First-principles data

When CH2OH on (111)-oriented rhodium with a preadsorbed MeCp density of 1.9 × 10¹⁴ cm⁻² (1.57 nm² surface supercell) is calculated with rev-vdW-DF2 (remark: this method missed its lab check on clean surfaces), the formation energy (against CH4(g), H2O(g) and H2(g)) is 1.04 eV.
When SiH2Cl adsorbed on Si-terminated CoSi2(111) precovered with 0.7 iPr-dad per nm² (1.49 nm² cell, iPr-dad: 1,4-diisopropyl-1,4-diazabutadiene) is calculated with r2SCAN+rVV10//rev-vdW-DF2 (remark: the same calculation in rev-vdW-DF2 missed its lab check on clean surfaces), the formation energy (against SiH4(g), HCl(g) and H2(g)) is -2.08 eV.
When CHCHCH adsorbed on Ir(100) is calculated with RPBE//rev-vdW-DF2 (remark: the same calculation in rev-vdW-DF2 missed its lab check), the formation energy (against CH4(g) and H2(g)) is 2.75 eV.
When SiHCl2 adsorbed on Ni/Si-terminated NiSi(111) precovered with 1.9 (EtCp) per nm² (1.54 nm² cell) is calculated with r2SCAN+rVV10//rev-vdW-DF2 (remark: the same calculation in rev-vdW-DF2 missed its lab check on clean surfaces), the formation energy (against HCl(g), SiH4(g) and H2(g)) is -2.91 eV.
We ran RPBE//rev-vdW-DF2 on Pt(111) with adsorbed OC(O)CHCO (remark: the same calculation in rev-vdW-DF2 missed its lab check) and found that its formation energy (against H2O(g), CH4(g) and H2(g)) is 6.52 eV.
We ran HISS on B on C's site near the interface of SiO2 on the polar faces of 4H-SiC (1.3 Å into the 4H-SiC from interface 1, the Si face, (0001), of 4H-SiC against SiO2, at a site bonded to 4 Si, Fermi level at the VBM of 4H-SiC, against α-rhombohedral B and graphite) (remark: one site in one model; includes a wider rearrangement of the stack; not checked against measurements) and found that its formation energy (charge +1) is 3.32 eV.
When CH2OH adsorbed on the (0001) surface of Ru precovered with 1.9 chd per nm² (1.59 nm² cell, chd: 1,3-cyclohexadiene) is calculated with r2SCAN+rVV10//rev-vdW-DF2 (remark: the same calculation in rev-vdW-DF2 missed its lab check on clean surfaces), the formation energy (against CH4(g), H2O(g) and H2(g)) is 0.93 eV.
We ran optB88-vdW//rev-vdW-DF2 on BH2 adsorbed on the Mo(110) surface with 2.3 preadsorbed Cp ligands per nm² (1.75 nm² surface supercell) (remark: the same calculation in rev-vdW-DF2 missed its lab check on clean surfaces) and found that its formation energy (against BH3(g) and H2(g)) is -2.39 eV.
When H adatom on H-precovered (9.8 per nm²), Si-terminated NbSi2(10-12) (1.53 nm² surface supercell) is calculated with optB88-vdW//rev-vdW-DF2 (remark: the same calculation in rev-vdW-DF2 missed its lab check on clean surfaces), the formation energy (against H2(g)) is -0.20 eV and the change in adsorption energy from the clean surface (positive if weaker) is 0.23 eV.
When CH3CH2CH2 adsorbed on Al-terminated NiAl(100) is calculated with RPBE//rev-vdW-DF2 (remark: the same calculation in rev-vdW-DF2 missed its lab check), the formation energy (against CH4(g) and H2(g)) is 1.78 eV.
We ran RPBE//rev-vdW-DF2 on HfH(NH)Cl(ads) on HfN(100) with Hf/N termination (remark: the same calculation in rev-vdW-DF2 missed its lab check) and found that its formation energy (against Hf(s), HCl(g), NH3(g) and H2(g)) is -3.20 eV.
We ran r2SCAN meta-GGA on an N vacancy near the interface of amorphous Al2O3 on amorphous Si3N4 (4.1 Å into the amorphous Si3N4 from interface 2, at a site bonded to 2 Si, Fermi level at the VBM of amorphous Si3N4, against N2 molecules) (remark: one site in one model; its rebonding leaves an atom further out short of a bond; not converged with the cell's size; not checked against measurements) and found that its formation energy (charge +3) is 1.12 eV.
We ran r2SCAN+rVV10//rev-vdW-DF2 on SiH3SiHSiH3 on Co/Si-terminated CoSi(100) with 0.6 iPr-dad nm⁻² preadsorbed (1.56 nm² cell, iPr-dad: 1,4-diisopropyl-1,4-diazabutadiene) (remark: the same calculation in rev-vdW-DF2 missed its lab check on clean surfaces; the slab's lower magnetic state isn't used) and found that its formation energy (against SiH4(g) and H2(g)) is -4.07 eV.
We ran rev-vdW-DF2 on AlH(CH3)2Cl(ads) on RuAl(110) with Al/Ru termination (remark: this method missed its lab check; some starts fell apart, so it may be short-lived) and found that its formation energy (against Al(s), CH4(g), HCl(g) and H2(g)) is -1.92 eV.
We ran r2SCAN+rVV10 on an O vacancy near the interface of amorphous Al2O3 on monolayer MoS2 (3.8 Å deep in amorphous Al2O3 from interface 2, site coordinated to 3 Al, E_F = 0 measured from the VBM of 1L MoS2, molecular O2 reference) (remark: one site in one model; a nearby site is lower; a lower state of another sort isn't counted; not converged with the cell's size; a lower structure may be missing; not checked against measurements) and found that its formation energy (charge +2) is 2.97 eV.
When Ga_Hf near the a-HfO2/a-InGaZn4O7 interface (1.0 Å into the amorphous HfO2 from interface 1, at a site bonded to 7 O, Fermi level at the VBM of amorphous InGaZn4O7, against α-Ga and hcp Hf) is calculated with HSE06 hybrid DFT (remark: one site in one model; a hybrid's energy for a metal is a doubtful reference; not checked against measurements), the formation energy (charge 0) is 7.77 eV and the formation energy (charge -1) is 8.30 eV.